formula & space group & case & functional & remark & result \\
\hline
Cu(111) (clean surface) & - & surface Cu atom (bonded to 9 Cu, and to Ge of the adsorbate; 0.1 Å below the adsorbate-free surface's top heavy atom) beside intact adsorbed GeF4, adsorbate coverage of 1.14 per nm² & r2SCAN on r2SCAN+rVV10 geometries & at best metastable, as a reacted form is lower & ground-state q_Bader(Cu) -0.09 e; atoms-in-molecules (AIM) charge on Cu with the core vacancy present and its charge counted 0.42 e \\
interstitially incorporated Cu in amorphous Zn2SiO4 & - & charge q = +1, average of all cells & r²SCAN & a learned potential made the glass & Bader charge of Cu in the initial state of the migration 0.69 e; N↑ − N↓ in the initial state of migration 0 μB; nearest-neighbor distance of Cu in the initial state of migration 1.86 Å; distortion energy of the amorphous matrix in the initial state of migration 1.10 eV \\
hexagonal VN & P-6m2 & Cu diffusing by the vacancy mechanism, substitutional on the N site, paired with V_N & r²SCAN & - & net atomic charge of Cu from Bader analysis, lowest-energy state -0.85 e; Cu magnetic moment in the lowest-energy configuration 0.0 μB; relaxation volume in the lowest-energy state 10.3 Å3; shortest Cu–V interatomic distance in the most stable configuration 2.12 Å; shortest Cu–N interatomic distance in the most stable configuration 2.40 Å \\
hexagonal SiC & P6_3mc & Cu_i at the (0001) quadruple Shockley-type stacking fault (4,4), polytype 4H, Zhdanov numbers along the outward normal of the Si face, net charge +1 & r2SCAN (VASP) & - & net Bader charge on Cu at the most stable site in or next to the fault 0.3 e; minimum Cu–C separation for the most stable site at or adjacent to the fault 1.966 Å; QTAIM charge of Cu at a site remote from the fault 0.3 e; minimum Cu–C distance far from the fault plane 1.963 Å \\
an extra Cu atom in organosilicate glass (SiCOH) with two methyl groups to three Si & - & charge -1, mean over cells' lowest sites & r²SCAN & the glass is a bond-switching model & q_Bader(Cu) 0.22 e; net magnetic moment (spin) 0 μB \\
an extra Cu atom in amorphous Si3N4 & - & charge +1, mean over cells & r²SCAN & a learned potential made the glass & Bader charge of Cu at the migration saddle point 0.56 e; saddle-point net spin moment for migration 0 μB; distance from Cu to its nearest atom at the transition state of migration 1.88 Å; transition-state strain energy of the glass matrix for migration 1.80 eV \\
TiN & Fm-3m & Cu on Ti's site at the coherent twin boundary through the cations on (111) & r²SCAN & - & copper Bader net charge at the nearest site to the fault plane 0.68 e; d_min(Cu–X) at the site nearest the fault plane, X = any neighboring atom 2.234 Å; QTAIM charge of Cu at a site remote from the fault 0.77 e; shortest interatomic distance to Cu at a site far from the fault 2.105 Å; relaxation volume Ω_rel in the bulk-like region distant from the fault 0.4 Å3 \\
interstitially incorporated Cu in amorphous Al3O3N & - & charge +1 e, most stable site in each amorphous cell, cell-averaged & r²SCAN & a learned potential made the glass & q_Bader(Cu) 0.55 e; net magnetic moment (spin) 0 μB \\
one Cu atom on free-standing monolayer h-BN with a 21.8° tilt boundary of pentagons and heptagons, with B-B bonds & - & where it lands from above & r2SCAN+rVV10 & - & q_Bader(Cu) 0.03 e; Hirshfeld magnetic moment of Cu 0.56 μB; net magnetic moment (spin) 1 μB; d_min(Cu–B) 2.09 Å \\
ZnO & P63mc & Cu on Zn's site at the I1 stacking fault on (0001), charge -1 & r²SCAN & the charge may not stay on the guest & copper Bader net charge at the nearest site to the fault plane 0.87 e; d_min(Cu–X) at the site nearest the fault plane, X = any neighboring atom 2.005 Å; QTAIM charge of Cu at a site remote from the fault 0.89 e; shortest interatomic distance to Cu at a site far from the fault 1.989 Å \\
an extra Cu atom in amorphous SiO2 of low density & - & charge -1, mean over cells' lowest sites & r²SCAN & the glass is a bond-switching model & q_Bader(Cu) 0.06 e; net magnetic moment (spin) 0 μB \\
TiB2 & P6/mmm & Cu migration by the vacancy mechanism, on Ti's site, paired with a vacancy of Ti & r²SCAN & - & net atomic charge of Cu from Bader analysis, lowest-energy state 0.51 e; Cu magnetic moment in the lowest-energy configuration 0.0 μB; relaxation volume in the lowest-energy state -0.9 Å3; shortest Cu–B interatomic distance in the most stable configuration 2.19 Å; shortest Cu–Ti interatomic distance in the most stable configuration 2.85 Å \\